Calculated properties

ωB97X-D3(BJ) run on the reactant complex of the gas-phase ligand exchange Ni(dmap)2 + AlH3 → NiH(dmap) + AlH2(dmap), singlet; dmap: 1-dimethylamino-2-propoxide (remark: spin-contaminated) finished: length of the Ni–O bond that is cleaved in the reaction = 1.97 angstrom, Mayer bond order for the nickel–oxygen bond that undergoes cleavage in the reaction = 0.87, length of the Al–H bond that is cleaved in the reaction = 1.65 angstrom, Mayer bond order for the aluminum–hydrogen bond that undergoes cleavage in the reaction = 0.78, d(Ni–H) for the bond formed by the reaction = 2.08 angstrom, Mayer bond order (MBO) of the Ni–H bond created during the reaction = 0.21